First-principles data

[PET-MAD-S 1.6+D3(BJ) (machine-learned potential)] monoclinic CuInBr4 (C2/m), (100) biaxial strain, ε = +2.4%: strain energy = 6.422 meV atom⁻¹, average in-plane stress (tensile positive) = 1.577 GPa
[EAM (force field)] TaWMo2Co12 (P-6m2), -1% biaxial strain in the (0001) plane: strain energy = 2.750 meV atom⁻¹, average in-plane stress (tensile positive) = -3.710 GPa
[PET-OMat-S (machine-learned potential)] tetragonal Mg5NiIn (P4/mmm), (001) biaxial strain, ε = -1.5%: strain energy = 1.848 meV atom⁻¹, average in-plane stress (tensile positive) = -0.909 GPa
[EAM (force field)] cubic elemental tantalum (Im-3m), [001]–[110] shear strain: +2.25%: strain energy = 2.489 meV atom⁻¹, shearing stress = 1.982 GPa
[MACE-MPA-0 (machine-learned potential)] tetragonal MgPt4PdSb (P4/mmm), (001) biaxial strain, ε = -1.5%: strain energy = 4.715 meV atom⁻¹, average in-plane stress (tensile positive) = -3.043 GPa
[PET-OMAD-S (machine-learned potential)] rhombohedral Hf2TaCo9 (R-3m), +2.25% biaxial strain parallel to (0001), zero out-of-plane strain: strain energy = 20.46 meV atom⁻¹, average in-plane stress (tensile positive) = 11.29 GPa
[PET-OMAD-S (machine-learned potential)] Ni3Ti-type TiPt3, (0001) biaxial strain, ε = -1%: strain energy = 4.357 meV atom⁻¹, average in-plane stress (tensile positive) = -4.780 GPa
[PET-OMat-S (machine-learned potential)] A15 V3Ge, [001]–[110] shear strain: +1.12%: strain energy = 0.289 meV atom⁻¹, shearing stress = 0.603 GPa
[PET-MAD-S 1.6 (machine-learned potential)] Sr2IrRhZn4 (Amm2), +2.25% shear strain between [001] and [100]: strain energy = 0.691 meV atom⁻¹, shearing stress = 0.463 GPa
[r2SCAN] rhombohedral Sn2Ge5Se7 (R-3m), (0001) biaxial strain, ε = -1.5%: strain energy = 3.478 meV atom⁻¹, average in-plane stress (tensile positive) = -1.454 GPa
[PBEsol] tetragonal HgTa2O6 (P42/mnm), (001) biaxial strain, ε = -1.5%: strain energy = 4.369 meV atom⁻¹, average in-plane stress (tensile positive) = -3.340 GPa
[bond-order (force field)] wurtzite gallium monoarsenide, [0001]–[1-100] shear strain: +1.8%: strain energy = 0.867 meV atom⁻¹, shearing stress = 0.676 GPa
[PET-OMat-S (machine-learned potential)] orthorhombic BaNi2Zn3 (Cmcm), [001]–[010] shear strain: +1.12%: strain energy = 0.301 meV atom⁻¹, shearing stress = 0.475 GPa
[MACE-MPA-0 (machine-learned potential)] tetragonal Sc3TaCo4 (P4/mmm), (001) biaxial strain, ε = +1%: strain energy = 2.464 meV atom⁻¹, average in-plane stress (tensile positive) = 2.618 GPa
[PBEsol] Be3Zn3S4Te2 (P3m1), +1.5% biaxial strain in the (0001) plane, other dimensions held: strain energy = 4.374 meV atom⁻¹, average in-plane stress (tensile positive) = 2.486 GPa
[PET-OMat-S (machine-learned potential)] monoclinic ordered Ga0.4Al0.6As0.2Sb0.8 (Cm), uniaxial [010] strain of -1%: strain energy = 0.721 meV atom⁻¹, axial stress under uniaxial loading (tensile positive) = -0.790 GPa
[r2SCAN] SrCaPd2Al4Si2 (C2), -2.4% biaxial strain in the (100) plane (remark: doubtful): strain energy = 11.21 meV atom⁻¹
[MACE-MPA-0 (machine-learned potential)] CoCu3Al6 (P3m1), -1.5% uniaxial strain along [1-100]: strain energy = 1.771 meV atom⁻¹, axial stress under uniaxial loading (tensile positive) = -2.663 GPa
[PET-OMat-S (machine-learned potential)] BaSrY2O5 (P-1), -1.5% biaxial strain in the (001) plane: strain energy = 3.496 meV atom⁻¹, average in-plane stress (tensile positive) = -2.226 GPa
[PBEsol] tetragonal Ba2TiSnO6 (P4/mmm), uniaxial [001] strain of +1.5%: strain energy = 2.101 meV atom⁻¹, axial stress under uniaxial loading (tensile positive) = 3.536 GPa
[optPBE-vdW] triclinic Sn4SiCGe4 (P1), (001) biaxial strain, ε = +1%: strain energy = 1.647 meV atom⁻¹, average in-plane stress (tensile positive) = 1.109 GPa
[r2SCAN] In5N2As2Sb (R3m), -1% uniaxial strain along [0001]: strain energy = 0.961 meV atom⁻¹, axial stress under uniaxial loading (tensile positive) = -1.222 GPa
[SevenNet-0 (machine-learned potential)] tetragonal WCo2Ni (P4/mmm), uniaxial [001] strain of -1.2%: strain energy = 0.852 meV atom⁻¹, axial stress under uniaxial loading (tensile positive) = -1.922 GPa
[PET-MAD-S 1.6 (machine-learned potential)] orthorhombic Al3Sb2As (Cmcm), uniaxial [001] strain of -2.4%: strain energy = 3.148 meV atom⁻¹, axial stress under uniaxial loading (tensile positive) = -1.910 GPa